Formula; Symmetry; Theory; Result
CsMn₄Cl₉; I4₁/a; r2SCAN+U+rVV10; "hole effective mass m_h* in the (001) plane 34 m_e; m_h* (∥ c) 11 m_e"
ScMg₂Rh₂; Cmmm; DFT-r2SCAN; "small-sphere absorption in water over the 400–700 nm range 25 μm²/μm³; small-sphere absorption in water over the 700–1350 nm range 4.4 μm²/μm³"
BaMoF₇; P2₁/c; r2SCAN+U; "Ba 5p orbital occupancy per atom 5.9; mean energy of the filled barium 5p states measured from the valence band edge -10.00 eV; Mo 4d orbital occupancy per atom 3.1; mean energy of the filled molybdenum 4d states measured from the valence band edge -5.36 eV; F 2p orbital occupancy per atom 5.6; mean energy of the filled fluorine 2p states measured from the valence band edge -3.86 eV"
Y₆Ir₂Te₃Se; C2/m; r2SCAN+rVV10; "main component V_zz of the EFG tensor at Se -2.60 ×10²¹ V/m²; EFG asymmetry parameter η at the Se site 0.28"